Calculated properties

Task: estimate the rev-vdW-DF2 result for SiH2Cl2 adsorbed on Si-terminated NiSi2(111) precovered with 1.7 PF3 per nm² (1.15 nm² cell) (remark: an adsorbed state may be short-lived).
Answer: d(Cl–Si) in the adsorbate 2.06 Å and d(Si–H) in the adsorbate 1.48 Å